Computed values

Ga<sub>3</sub>PAs<sub>2</sub> [Cm], under uniaxial strain of -2% in the [010] direction by HSE06@PBE -> calculated lowest direct bandgap 1.310 eV
I-AuBr [I41/amd], +3% biaxial strain in the (001) plane, other dimensions held by r²SCAN+D4 -> calculated lowest direct bandgap 2.158 eV